First-principles data

Formula & Symmetry & Theory & Magnetic moment [μB/atom] \\
\hline
MgBe2S3 & Cmc2_1 & hybrid DFT (HSE06) & 0.00 \\
Zr3In2C2 & P-3m1 & DFT (r2SCAN) & 0.00 \\